[HSE06 hybrid DFT] Si dangling bond back-bonded to two Si and one O near the SiO₂/Si(001) interface, 1.2 Å into the Si from interface 1, total charge 0, reaction: Si• + NH3 → Si-NH2 + H (remark: one path at one site in one model; the released atom ends up bonded, not free; an end point may not be fully relaxed; more than one step, with one saddle converged; not checked against measurements): forward barrier = 0.39 eV